First-principles data

| Crystal | System | Method | Remark | Work function with the adsorbate [eV] |
|---|---|---|---|---|
| Ir(111) slab with a p(2×2) array of O adatoms in threefold fcc positions (¼ monolayer) | reacted NF3 (split into NO (with O from the slab, with no bond to the surface) and 3 × F (on Ir)), adsorption density 0.98 nm⁻² | r2SCAN on r2SCAN+rVV10 geometries | other products may be lower | 5.54 |